DFT results

[optB88-vdW] tetragonal NbBiPb2O6 [P4/mmm]: density of states within about 0.2 eV of the Fermi level = 0.205 states/eV per atom
[optB86b-vdW] orthorhombic Zn3AuIr2 [Cmmm]: density of states within about 0.2 eV of the Fermi level = 0.193 states/eV per atom
[HSE06] orthorhombic Ga2Ru [Fddd]: theoretical smallest direct gap = 1.495 eV
[PBEsol] tetragonal Ga2Se2Te [I41md], +0.5% [001] uniaxial strain: lowest optical phonon at the zone centre (negative if imaginary) = 38.57 cm⁻¹, mean electronic relative permittivity = 7.310, long-wavelength refractive index (mean over directions) = 2.704, birefringence (extraordinary less ordinary index) = -0.119